monoclinic Y3Ni2Sn4 (#12) by DFT (r2SCAN) -> reflectivity (450 nm) 42 %, reflectivity (550 nm) 41 %, reflectivity (633 nm) 43 %, reflectivity (650 nm) 45 %
orthorhombic Mg3Ag2Zn (#65) by DFT (r2SCAN) -> reflectivity (450 nm) 85 %, reflectivity (550 nm) 83 %, reflectivity (633 nm) 82 %, reflectivity (650 nm) 81 %
YbCu2Mo3O12 (P21/m) by r2SCAN+U -> reflectivity (450 nm) 17 %, reflectivity (550 nm) 15 %, reflectivity (633 nm) 18 %, reflectivity (650 nm) 18 %
tetragonal Pd5AlTe (#123) by DFT (r2SCAN) -> reflectivity (450 nm) 58 %, reflectivity (550 nm) 64 %, reflectivity (633 nm) 67 %, reflectivity (650 nm) 68 %
orthorhombic PtAg8Au2 (#71) by DFT (r2SCAN) -> reflectivity (450 nm) 58 %, reflectivity (550 nm) 68 %, reflectivity (633 nm) 72 %, reflectivity (650 nm) 74 %
monoclinic RhIr2Sn4 (#12) by DFT (r2SCAN) -> reflectivity (450 nm) 44 %, reflectivity (550 nm) 51 %, reflectivity (633 nm) 52 %, reflectivity (650 nm) 52 %
tetragonal MnPt2Zn (#139) by DFT (r2SCAN) -> reflectivity (450 nm) 60 %, reflectivity (550 nm) 60 %, reflectivity (633 nm) 58 %, reflectivity (650 nm) 59 %
tetragonal Ag15In4Sn (#123) by DFT (r2SCAN) -> reflectivity (450 nm) 64 %, reflectivity (550 nm) 83 %, reflectivity (633 nm) 88 %, reflectivity (650 nm) 88 %
monoclinic NbPd2Pt4 (#12) by DFT (r2SCAN) -> reflectivity (450 nm) 66 %, reflectivity (550 nm) 65 %, reflectivity (633 nm) 64 %, reflectivity (650 nm) 64 %
orthorhombic Y4InCBi (#63) by DFT (r2SCAN) -> reflectivity (450 nm) 39 %, reflectivity (550 nm) 39 %, reflectivity (633 nm) 45 %, reflectivity (650 nm) 45 %
tetragonal LiTaH4 (#123) by DFT (r2SCAN) -> reflectivity (450 nm) 39 %, reflectivity (550 nm) 49 %, reflectivity (633 nm) 49 %, reflectivity (650 nm) 49 %
tetragonal Y2AgAu (#123) by DFT (r2SCAN) -> reflectivity (450 nm) 27 %, reflectivity (550 nm) 39 %, reflectivity (633 nm) 52 %, reflectivity (650 nm) 55 %
Sc3SnN (Pm-3m) by DFT (r2SCAN) -> reflectivity (450 nm) 34 %, reflectivity (550 nm) 32 %, reflectivity (633 nm) 40 %, reflectivity (650 nm) 44 %
tetragonal LaYbSn (#139) by DFT (r2SCAN) -> reflectivity (450 nm) 47 %, reflectivity (550 nm) 47 %, reflectivity (633 nm) 51 %, reflectivity (650 nm) 51 %
Rh5Zn4Al (P4/mmm) by DFT (r2SCAN) -> reflectivity (450 nm) 50 %, reflectivity (550 nm) 48 %, reflectivity (633 nm) 47 %, reflectivity (650 nm) 48 %
rhombohedral Ca2LaCu2Ge2 (#166) by r2SCAN+rVV10 -> reflectivity (450 nm) 41 %, reflectivity (550 nm) 43 %, reflectivity (633 nm) 42 %, reflectivity (650 nm) 44 %
tetragonal La5RhSe4 (#139) by r2SCAN+rVV10 -> reflectivity (450 nm) 26 %, reflectivity (550 nm) 22 %, reflectivity (633 nm) 25 %, reflectivity (650 nm) 27 %
hexagonal SrRh2 (#194) by DFT (r2SCAN) -> reflectivity (450 nm) 55 %, reflectivity (550 nm) 57 %, reflectivity (633 nm) 60 %, reflectivity (650 nm) 61 %
hexagonal Ta4Co3 (#191) by DFT (r2SCAN) -> reflectivity (450 nm) 62 %, reflectivity (550 nm) 59 %, reflectivity (633 nm) 60 %, reflectivity (650 nm) 61 %
tetragonal Co2GaGe (#123) by DFT (r2SCAN) -> reflectivity (450 nm) 49 %, reflectivity (550 nm) 48 %, reflectivity (633 nm) 44 %, reflectivity (650 nm) 44 %
orthorhombic LuTc4Ge2 (#65) by DFT (r2SCAN) -> reflectivity (450 nm) 55 %, reflectivity (550 nm) 51 %, reflectivity (633 nm) 49 %, reflectivity (650 nm) 49 %
hexagonal Mg14CuSb (#187) by DFT (r2SCAN) -> reflectivity (450 nm) 84 %, reflectivity (550 nm) 84 %, reflectivity (633 nm) 84 %, reflectivity (650 nm) 83 %
trigonal TaCr3Ga2C2 (#156) by DFT (r2SCAN) -> reflectivity (450 nm) 48 %, reflectivity (550 nm) 53 %, reflectivity (633 nm) 51 %, reflectivity (650 nm) 49 %
hexagonal Zr6PdBi2 (#189) by DFT (r2SCAN) -> reflectivity (450 nm) 47 %, reflectivity (550 nm) 50 %, reflectivity (633 nm) 55 %, reflectivity (650 nm) 54 %
rhombohedral Sc2Hf3Zn2 (#160) by DFT (r2SCAN) -> reflectivity (450 nm) 55 %, reflectivity (550 nm) 57 %, reflectivity (633 nm) 55 %, reflectivity (650 nm) 55 %
orthorhombic RhPd5In2 (#55) by DFT (r2SCAN) -> reflectivity (450 nm) 58 %, reflectivity (550 nm) 66 %, reflectivity (633 nm) 67 %, reflectivity (650 nm) 67 %
hexagonal Mg15Ga (#187) by DFT (r2SCAN) -> reflectivity (450 nm) 90 %, reflectivity (550 nm) 90 %, reflectivity (633 nm) 90 %, reflectivity (650 nm) 90 %
tetragonal Sr2MgCu4Ga3 (#115) by DFT (r2SCAN) -> reflectivity (450 nm) 59 %, reflectivity (550 nm) 72 %, reflectivity (633 nm) 70 %, reflectivity (650 nm) 70 %
tetragonal HfRh4Zn3 (#123) by DFT (r2SCAN) -> reflectivity (450 nm) 51 %, reflectivity (550 nm) 53 %, reflectivity (633 nm) 49 %, reflectivity (650 nm) 49 %
Sc5RhGa4 (P4/mmm) by DFT (r2SCAN) -> reflectivity (450 nm) 52 %, reflectivity (550 nm) 56 %, reflectivity (633 nm) 58 %, reflectivity (650 nm) 59 %
rhombohedral Sc8CN3S4 (#166) by DFT (r2SCAN) -> reflectivity (450 nm) 27 %, reflectivity (550 nm) 22 %, reflectivity (633 nm) 17 %, reflectivity (650 nm) 17 %
cubic ScTaRu2 (#225) by DFT (r2SCAN) -> reflectivity (450 nm) 52 %, reflectivity (550 nm) 50 %, reflectivity (633 nm) 52 %, reflectivity (650 nm) 53 %